DFT results

zinc-blende GaAs (F-43m), Pd_{Ga}, charge -1, spin 1, about C3v symmetry, nucleus: As with 3 Ga at 2.41 Å and 1 Pd at 2.46 Å, 2.46 Å from the atom with the most spin
functional: HSE06
remark: the ground state is unsure; sensitive to the k-mesh; rough, as it's sensitive to the k-mesh; the isotropic part lacks core polarization; in a test radical the isotropic part was over 25% off the all-electron value
A_iso(⁷⁵As): -22.3 MHz
⁷⁵As anisotropic hyperfine constant b (A∥ = a + 2b): -2.58 MHz